| Formula | System | Method | Remark | Result |
|---|---|---|---|---|
| the gas-phase protolysis ScCl3 + CH3CH(CH3)OH → Sc(CH3CH(CH3)O)Cl2 + HCl | - | collision-limit rate theory on ωB97M-V//ωB97X-D3(BJ) | this method missed its lab check on rates; no saddle was found, and the real rate may be far lower; the pair may be trapped as a complex | log10 rate constant (upper bound, cm3 molecule-1 s-1, 100 °C, high-P limit) -11.3; log10 rate constant (upper bound, cm3 molecule-1 s-1, 200 °C, high-P limit) -11.1; log10 rate constant (upper bound, cm3 molecule-1 s-1, 300 °C, high-P limit) -11.0; log10 rate constant (upper bound, cm3 molecule-1 s-1, 400 °C, high-P limit) -10.9 |
| homogeneous gas reaction TaI5 + SiH2 → Ta(SiH2I)I4 (bond insertion) | - | collision theory for hard spheres 5 Å across | not checked against measurements; no saddle was found, and the real rate may be far lower; may be far slower at low pressure | log10 rate constant (upper bound, cm3 molecule-1 s-1, 100 °C, high-P limit) -9.4; log10 rate constant (upper bound, cm3 molecule-1 s-1, 200 °C, high-P limit) -9.3; log10 rate constant (upper bound, cm3 molecule-1 s-1, 300 °C, high-P limit) -9.3; log10 rate constant (upper bound, cm3 molecule-1 s-1, 400 °C, high-P limit) -9.3 |
| gas-phase protolysis Al(N(CH3)2)3 + HCl → Al(N(CH3)2)2Cl + HN(CH3)2 | - | collision theory for hard spheres 5 Å across | not checked against measurements; no saddle was found, and the real rate may be far lower; the pair may be trapped as a complex | log10 rate constant (upper bound, cm3 molecule-1 s-1, 100 °C, high-P limit) -9.4; log10 rate constant (upper bound, cm3 molecule-1 s-1, 200 °C, high-P limit) -9.3; log10 rate constant (upper bound, cm3 molecule-1 s-1, 300 °C, high-P limit) -9.3; log10 rate constant (upper bound, cm3 molecule-1 s-1, 400 °C, high-P limit) -9.3 |
| reaction of InCl3 with N2H4 to form In(NH2NH)Cl2 and HCl in the gas phase | - | collision-limit rate theory on PW6B95-D3(BJ)//ωB97X-D3(BJ) | the same calculation in ωB97M-V missed its lab check on rates; no saddle was found, and the real rate may be far lower; the pair may be trapped as a complex | log10 rate constant (upper bound, cm3 molecule-1 s-1, 100 °C, high-P limit) -22.7; log10 rate constant (upper bound, cm3 molecule-1 s-1, 200 °C, high-P limit) -19.8; log10 rate constant (upper bound, cm3 molecule-1 s-1, 300 °C, high-P limit) -18.0; log10 rate constant (upper bound, cm3 molecule-1 s-1, 400 °C, high-P limit) -16.6 |
| gas-phase ligand exchange between TiCl4 and AlI3 to form TiCl3I and AlClI2 | - | collision-limit rate theory on CCSD(T)//ωB97X-D3(BJ) | not checked against measurements; no saddle was found, and the real rate may be far lower | log10 rate constant (upper bound, cm3 molecule-1 s-1, 100 °C, high-P limit) -9.7; log10 rate constant (upper bound, cm3 molecule-1 s-1, 200 °C, high-P limit) -9.7; log10 rate constant (upper bound, cm3 molecule-1 s-1, 300 °C, high-P limit) -9.6; log10 rate constant (upper bound, cm3 molecule-1 s-1, 400 °C, high-P limit) -9.6 |
| homogeneous gas reaction ScCl3 + SiCl2 → Sc(SiCl3)Cl2 (bond insertion) | - | collision-limit rate theory on PW6B95-D3(BJ)//ωB97X-D3(BJ) | the same calculation in ωB97M-V missed its lab check on rates; no saddle was found, and the real rate may be far lower; may be far slower at low pressure | log10 rate constant (upper bound, cm3 molecule-1 s-1, 100 °C, high-P limit) -9.5; log10 rate constant (upper bound, cm3 molecule-1 s-1, 200 °C, high-P limit) -9.5; log10 rate constant (upper bound, cm3 molecule-1 s-1, 300 °C, high-P limit) -9.5; log10 rate constant (upper bound, cm3 molecule-1 s-1, 400 °C, high-P limit) -9.4 |
| bimolecular gas-phase abstraction step SiH3 + NbBr5 → SiH3Br + NbBr4 | - | collision theory for hard spheres 5 Å across | not checked against measurements; no saddle was found, and the real rate may be far lower | log10 rate constant (upper bound, cm3 molecule-1 s-1, 100 °C, high-P limit) -9.4; log10 rate constant (upper bound, cm3 molecule-1 s-1, 200 °C, high-P limit) -9.3; log10 rate constant (upper bound, cm3 molecule-1 s-1, 300 °C, high-P limit) -9.3; log10 rate constant (upper bound, cm3 molecule-1 s-1, 400 °C, high-P limit) -9.3 |
| gas-phase ligand exchange CoCp(CO)2 + AlH3 → CoH(CO)2 + AlH2Cp | - | collision-limit rate theory on r2SCAN-D4//ωB97X-D3(BJ) | not checked against measurements; no saddle was found, and the real rate may be far lower; one step's saddle wasn't found in DFT; needs a change of spin, so may be far slower | log10 k (upper bound, k in cm³ molecule⁻¹ s⁻¹, triplet path, high-pressure limit, 100 °C) -29.2; log10 k (upper bound, k in cm³ molecule⁻¹ s⁻¹, triplet path, high-pressure limit, 200 °C) -24.2; log10 k (upper bound, k in cm³ molecule⁻¹ s⁻¹, triplet path, high-pressure limit, 300 °C) -21.0; log10 k (upper bound, k in cm³ molecule⁻¹ s⁻¹, triplet path, high-pressure limit, 400 °C) -18.7 |
| oxidative addition Ni(PF3)3(g) + SiH2Cl2(g) → NiH(SiHCl2)(PF3)3(g) | - | collision-limit rate theory on PBE0-D3(BJ)//ωB97X-D3(BJ) | the same calculation in ωB97M-V missed its lab check on rates; no saddle was found, and the real rate may be far lower; may be far slower at low pressure; the bond is only partly broken in the product | log10 rate constant (upper bound, cm3 molecule-1 s-1, 100 °C, high-P limit) -9.6; log10 rate constant (upper bound, cm3 molecule-1 s-1, 200 °C, high-P limit) -9.6; log10 rate constant (upper bound, cm3 molecule-1 s-1, 300 °C, high-P limit) -9.6; log10 rate constant (upper bound, cm3 molecule-1 s-1, 400 °C, high-P limit) -9.9 |
| gas-phase ligand exchange between NiCl2 and BH3 to form NiHCl and BH2Cl | - | collision-limit rate theory on PW6B95-D3(BJ)//ωB97X-D3(BJ) | not checked against measurements; no saddle was found, and the real rate may be far lower; the pair may be trapped as a complex | log10 rate constant (upper bound, cm3 molecule-1 s-1, 100 °C, high-P limit) -14.3; log10 rate constant (upper bound, cm3 molecule-1 s-1, 200 °C, high-P limit) -12.9; log10 rate constant (upper bound, cm3 molecule-1 s-1, 300 °C, high-P limit) -11.9; log10 rate constant (upper bound, cm3 molecule-1 s-1, 400 °C, high-P limit) -11.2 |
| gas-phase reaction Al(CH3CH(CH3)O)(CH3)2 + Si(OCH3)(OSiH3)3 → Al(CH3O)(CH3)2 + Si(OSiH3)3(OCH(CH3)2) | second reactant: a molecular model of a methoxy group; surface modeled: silica | collision-limit rate theory on r2SCAN-D4//ωB97X-D3(BJ) | not checked against measurements; no saddle was found, and the real rate may be far lower; the pair has a much lower bound form, so the molecule may stay on the site instead | log10 rate constant (upper bound, cm3 molecule-1 s-1, 100 °C, high-P limit) -10.4; log10 rate constant (upper bound, cm3 molecule-1 s-1, 200 °C, high-P limit) -10.4; log10 rate constant (upper bound, cm3 molecule-1 s-1, 300 °C, high-P limit) -10.4; log10 rate constant (upper bound, cm3 molecule-1 s-1, 400 °C, high-P limit) -10.3 |
| the gas-phase protolysis IrCl3 + CH3OH → Ir(CH3O)Cl2 + HCl | - | collision-limit rate theory on PBE0-D3(BJ)//ωB97X-D3(BJ) | the same calculation in ωB97M-V missed its lab check on rates; no saddle was found, and the real rate may be far lower; a ground state's spin is unsure; needs a change of spin, so may be far slower; the pair may be trapped as a complex; a second search found a slower path, over a saddle; strong spin-orbit coupling is left out | upper limit on log10 of the high-pressure limiting rate coefficient in cm³ molecule⁻¹ s⁻¹ for the singlet channel at 100 °C -14.6; upper limit on log10 of the high-pressure limiting rate coefficient in cm³ molecule⁻¹ s⁻¹ for the singlet channel at 200 °C -13.8; upper limit on log10 of the high-pressure limiting rate coefficient in cm³ molecule⁻¹ s⁻¹ for the singlet channel at 300 °C -13.3; upper limit on log10 of the high-pressure limiting rate coefficient in cm³ molecule⁻¹ s⁻¹ for the singlet channel at 400 °C -12.9 |
| gas-phase ligand exchange between NbF5 and Al(CH3)2Cl to form NbClF4 and Al(CH3)2F | - | collision-limit rate theory on PBE0-D3(BJ)//ωB97X-D3(BJ) | not checked against measurements; no saddle was found, and the real rate may be far lower; the pair may be trapped as a complex | log10 rate constant (upper bound, cm3 molecule-1 s-1, 100 °C, high-P limit) -10.0; log10 rate constant (upper bound, cm3 molecule-1 s-1, 200 °C, high-P limit) -9.9; log10 rate constant (upper bound, cm3 molecule-1 s-1, 300 °C, high-P limit) -9.8; log10 rate constant (upper bound, cm3 molecule-1 s-1, 400 °C, high-P limit) -9.7 |
| gas-phase ligand exchange between ScCl3 and Si2H6 to form ScHCl2 and SiH3SiH2Cl | - | collision-limit rate theory on ωB97M-V//ωB97X-D3(BJ) | not checked against measurements; no saddle was found, and the real rate may be far lower | log10 rate constant (upper bound, cm3 molecule-1 s-1, 100 °C, high-P limit) -26.1; log10 rate constant (upper bound, cm3 molecule-1 s-1, 200 °C, high-P limit) -22.2; log10 rate constant (upper bound, cm3 molecule-1 s-1, 300 °C, high-P limit) -19.6; log10 rate constant (upper bound, cm3 molecule-1 s-1, 400 °C, high-P limit) -17.8 |
| the gas-phase oxidative addition Co(CO)2(NO) + HI → CoHI(CO)2(NO) | - | collision-limit rate theory on PW6B95-D3(BJ)//ωB97X-D3(BJ) | the same calculation in ωB97M-V missed its lab check on rates; no saddle was found, and the real rate may be far lower; spin-contaminated; one step's saddle wasn't found in DFT; may be far slower at low pressure; the path may end in a higher isomer of the product | log10 rate constant (upper bound, cm3 molecule-1 s-1, 100 °C, high-P limit) -9.6; log10 rate constant (upper bound, cm3 molecule-1 s-1, 200 °C, high-P limit) -9.5; log10 rate constant (upper bound, cm3 molecule-1 s-1, 300 °C, high-P limit) -9.6; log10 rate constant (upper bound, cm3 molecule-1 s-1, 400 °C, high-P limit) -9.9 |
| gas-phase oxidative addition Rh(C2H4)Cp + HCl → RhH(C2H4)CpCl | - | collision theory for hard spheres 5 Å across | not checked against measurements; no saddle was found, and the real rate may be far lower; may be far slower at low pressure | log10 rate constant (upper bound, cm3 molecule-1 s-1, 100 °C, high-P limit) -9.4; log10 rate constant (upper bound, cm3 molecule-1 s-1, 200 °C, high-P limit) -9.3; log10 rate constant (upper bound, cm3 molecule-1 s-1, 300 °C, high-P limit) -9.3; log10 rate constant (upper bound, cm3 molecule-1 s-1, 400 °C, high-P limit) -9.3 |
| gas-phase ligand exchange between HfF4 and Al(CH3)2Cl to form HfClF3 and Al(CH3)2F | - | collision-limit rate theory on r2SCAN-D4//ωB97X-D3(BJ) | not checked against measurements; no saddle was found, and the real rate may be far lower; the pair may be trapped as a complex | log10 rate constant (upper bound, cm3 molecule-1 s-1, 100 °C, high-P limit) -9.6; log10 rate constant (upper bound, cm3 molecule-1 s-1, 200 °C, high-P limit) -9.6; log10 rate constant (upper bound, cm3 molecule-1 s-1, 300 °C, high-P limit) -9.5; log10 rate constant (upper bound, cm3 molecule-1 s-1, 400 °C, high-P limit) -9.5 |
| gas-phase oxidative addition Ir(C2H4)(acac) + H2 → IrH2(C2H4)(acac) | acac: acetylacetonate | collision theory for hard spheres 5 Å across | not checked against measurements; no saddle was found, and the real rate may be far lower; may be far slower at low pressure | log10 rate constant (upper bound, cm3 molecule-1 s-1, 100 °C, high-P limit) -8.8; log10 rate constant (upper bound, cm3 molecule-1 s-1, 200 °C, high-P limit) -8.8; log10 rate constant (upper bound, cm3 molecule-1 s-1, 300 °C, high-P limit) -8.7; log10 rate constant (upper bound, cm3 molecule-1 s-1, 400 °C, high-P limit) -8.7 |
| homogeneous gas reaction TaF5 + SiH2 → Ta(SiH2F)F4 (bond insertion) | - | collision theory for hard spheres 5 Å across | not checked against measurements; no saddle was found, and the real rate may be far lower; may be far slower at low pressure | log10 rate constant (upper bound, cm3 molecule-1 s-1, 100 °C, high-P limit) -9.4; log10 rate constant (upper bound, cm3 molecule-1 s-1, 200 °C, high-P limit) -9.3; log10 rate constant (upper bound, cm3 molecule-1 s-1, 300 °C, high-P limit) -9.3; log10 rate constant (upper bound, cm3 molecule-1 s-1, 400 °C, high-P limit) -9.2 |
| the gas-phase reaction HfCl4 + SiH(OSiH3)3 → Hf(Si(OSiH3)3)Cl3 + HCl | second reactant: a molecular model of a hydride; surface modeled: silica | collision-limit rate theory on ωB97M-V//ωB97X-D3(BJ) | not checked against measurements; no saddle was found, and the real rate may be far lower; the new group bends back onto the metal, which a surface may not allow; one step's saddle wasn't found in DFT | log10 rate constant (upper bound, cm3 molecule-1 s-1, 100 °C, high-P limit) -40.8; log10 rate constant (upper bound, cm3 molecule-1 s-1, 200 °C, high-P limit) -34.4; log10 rate constant (upper bound, cm3 molecule-1 s-1, 300 °C, high-P limit) -30.2; log10 rate constant (upper bound, cm3 molecule-1 s-1, 400 °C, high-P limit) -27.2 |
| homogeneous gas reaction SnCl4 + SiH2 → Sn(SiH2Cl)Cl3 (bond insertion) | - | collision theory for hard spheres 5 Å across | not checked against measurements; no saddle was found, and the real rate may be far lower; one step's saddle wasn't found in DFT; may be far slower at low pressure | log10 rate constant (upper bound, cm3 molecule-1 s-1, 100 °C, high-P limit) -9.4; log10 rate constant (upper bound, cm3 molecule-1 s-1, 200 °C, high-P limit) -9.3; log10 rate constant (upper bound, cm3 molecule-1 s-1, 300 °C, high-P limit) -9.3; log10 rate constant (upper bound, cm3 molecule-1 s-1, 400 °C, high-P limit) -9.2 |
| homogeneous gas reaction TiCl3 + H → TiCl2 + HCl (abstraction by H) | - | collision-limit rate theory on PBE0-D3(BJ)//ωB97X-D3(BJ) | not checked against measurements; no saddle was found, and the real rate may be far lower; one step's saddle wasn't found in DFT | log10 rate constant (upper bound, cm3 molecule-1 s-1, 100 °C, high-P limit) -9.0; log10 rate constant (upper bound, cm3 molecule-1 s-1, 200 °C, high-P limit) -8.9; log10 rate constant (upper bound, cm3 molecule-1 s-1, 300 °C, high-P limit) -8.8; log10 rate constant (upper bound, cm3 molecule-1 s-1, 400 °C, high-P limit) -8.7 |
| gas-phase reaction HfCl4 + Si(NH2)(OSiH3)3 → Hf(NHSi(OSiH3)3)Cl3 + HCl | second reactant: a molecular model of an amino group on oxide; surface modeled: silicon oxynitride | collision-limit rate theory on PW6B95-D3(BJ)//ωB97X-D3(BJ) | not checked against measurements; no saddle was found, and the real rate may be far lower; the pair has a much lower bound form, so the molecule may stay on the site instead; the new group bends back onto the metal, which a surface may not allow; a second search found a slower path, over a saddle | log10 rate constant (upper bound, cm3 molecule-1 s-1, 100 °C, high-P limit) -15.2; log10 rate constant (upper bound, cm3 molecule-1 s-1, 200 °C, high-P limit) -14.5; log10 rate constant (upper bound, cm3 molecule-1 s-1, 300 °C, high-P limit) -14.1; log10 rate constant (upper bound, cm3 molecule-1 s-1, 400 °C, high-P limit) -13.8 |
| gas-phase ligand exchange Ni(CH2CHCH2)Cp + Al(CH3)3 → Ni(CH3)Cp + Al(CH2CHCH2)(CH3)2 | - | collision-limit rate theory on ωB97M-V//ωB97X-D3(BJ) | not checked against measurements; no saddle was found, and the real rate may be far lower; needs a change of spin, so may be far slower | log10 k (upper bound, k in cm³ molecule⁻¹ s⁻¹, triplet path, high-pressure limit, 100 °C) -20.9; log10 k (upper bound, k in cm³ molecule⁻¹ s⁻¹, triplet path, high-pressure limit, 200 °C) -18.0; log10 k (upper bound, k in cm³ molecule⁻¹ s⁻¹, triplet path, high-pressure limit, 300 °C) -16.0; log10 k (upper bound, k in cm³ molecule⁻¹ s⁻¹, triplet path, high-pressure limit, 400 °C) -14.7 |
| gas-phase reaction Hf(MeCp)2(CH3)2 + Si(O)(OSiH3)2 → Hf(OSi(CH3)(OSiH3)2)(MeCp)2(CH3) | second reactant: a molecular model of a silanone, which is an Si=O; surface modeled: silica | collision theory for hard spheres 5 Å across | not checked against measurements; no saddle was found, and the real rate may be far lower | log10 rate constant (upper bound, cm3 molecule-1 s-1, 100 °C, high-P limit) -9.7; log10 rate constant (upper bound, cm3 molecule-1 s-1, 200 °C, high-P limit) -9.6; log10 rate constant (upper bound, cm3 molecule-1 s-1, 300 °C, high-P limit) -9.6; log10 rate constant (upper bound, cm3 molecule-1 s-1, 400 °C, high-P limit) -9.5 |
| the gas-phase ligand exchange MoO2I2 + AlCl3 → MoO2ClI + AlCl2I | - | collision-limit rate theory on PW6B95-D3(BJ)//ωB97X-D3(BJ) | not checked against measurements; no saddle was found, and the real rate may be far lower | log10 rate constant (upper bound, cm3 molecule-1 s-1, 100 °C, high-P limit) -10.9; log10 rate constant (upper bound, cm3 molecule-1 s-1, 200 °C, high-P limit) -10.4; log10 rate constant (upper bound, cm3 molecule-1 s-1, 300 °C, high-P limit) -10.2; log10 rate constant (upper bound, cm3 molecule-1 s-1, 400 °C, high-P limit) -10.0 |
| the gas-phase protolysis AlF3 + (CH3)2NNH2 → Al(CH3N(CH3)NH)F2 + HF | - | collision-limit rate theory on PBE0-D3(BJ)//ωB97X-D3(BJ) | the same calculation in ωB97M-V missed its lab check on rates; no saddle was found, and the real rate may be far lower; the pair may be trapped as a complex | log10 rate constant (upper bound, cm3 molecule-1 s-1, 100 °C, high-P limit) -17.6; log10 rate constant (upper bound, cm3 molecule-1 s-1, 200 °C, high-P limit) -16.0; log10 rate constant (upper bound, cm3 molecule-1 s-1, 300 °C, high-P limit) -15.0; log10 rate constant (upper bound, cm3 molecule-1 s-1, 400 °C, high-P limit) -14.2 |
| the gas-phase protolysis ZnCl2 + N2H4 → Zn(NH2NH)Cl + HCl | - | collision-limit rate theory on r2SCAN-D4//ωB97X-D3(BJ) | the same calculation in ωB97M-V missed its lab check on rates; no saddle was found, and the real rate may be far lower | log10 rate constant (upper bound, cm3 molecule-1 s-1, 100 °C, high-P limit) -23.8; log10 rate constant (upper bound, cm3 molecule-1 s-1, 200 °C, high-P limit) -20.5; log10 rate constant (upper bound, cm3 molecule-1 s-1, 300 °C, high-P limit) -18.3; log10 rate constant (upper bound, cm3 molecule-1 s-1, 400 °C, high-P limit) -16.8 |
| gas-phase ligand exchange InCp + AlH3 → InH + AlH2Cp | - | collision-limit rate theory on r2SCAN-D4//ωB97X-D3(BJ) | not checked against measurements; no saddle was found, and the real rate may be far lower; one step's saddle wasn't found in DFT | log10 rate constant (upper bound, cm3 molecule-1 s-1, 100 °C, high-P limit) -20.1; log10 rate constant (upper bound, cm3 molecule-1 s-1, 200 °C, high-P limit) -17.7; log10 rate constant (upper bound, cm3 molecule-1 s-1, 300 °C, high-P limit) -16.1; log10 rate constant (upper bound, cm3 molecule-1 s-1, 400 °C, high-P limit) -15.0 |
| the gas-phase ligand exchange Nb(N(CH3)2)5 + AlH3 → NbH(N(CH3)2)4 + AlH2(N(CH3)2) | - | collision theory for hard spheres 5 Å across | not checked against measurements; no saddle was found, and the real rate may be far lower | log10 rate constant (upper bound, cm3 molecule-1 s-1, 100 °C, high-P limit) -9.4; log10 rate constant (upper bound, cm3 molecule-1 s-1, 200 °C, high-P limit) -9.3; log10 rate constant (upper bound, cm3 molecule-1 s-1, 300 °C, high-P limit) -9.3; log10 rate constant (upper bound, cm3 molecule-1 s-1, 400 °C, high-P limit) -9.2 |
| gas-phase ligand exchange between Al(CH3)2Cl and AlH(CH3)2 to form AlH(CH3)Cl and Al(CH3)3 | - | collision-limit rate theory on PBE0-D3(BJ)//ωB97X-D3(BJ) | not checked against measurements; no saddle was found, and the real rate may be far lower; the pair may be trapped as a complex | log10 rate constant (upper bound, cm3 molecule-1 s-1, 100 °C, high-P limit) -10.5; log10 rate constant (upper bound, cm3 molecule-1 s-1, 200 °C, high-P limit) -10.3; log10 rate constant (upper bound, cm3 molecule-1 s-1, 300 °C, high-P limit) -10.2; log10 rate constant (upper bound, cm3 molecule-1 s-1, 400 °C, high-P limit) -10.1 |
| the gas-phase ligand exchange NbF5 + AlCl3 → NbClF4 + AlCl2F | - | collision-limit rate theory on r2SCAN-D4//ωB97X-D3(BJ) | not checked against measurements; no saddle was found, and the real rate may be far lower; the pair may be trapped as a complex | log10 rate constant (upper bound, cm3 molecule-1 s-1, 100 °C, high-P limit) -9.8; log10 rate constant (upper bound, cm3 molecule-1 s-1, 200 °C, high-P limit) -9.7; log10 rate constant (upper bound, cm3 molecule-1 s-1, 300 °C, high-P limit) -9.6; log10 rate constant (upper bound, cm3 molecule-1 s-1, 400 °C, high-P limit) -9.6 |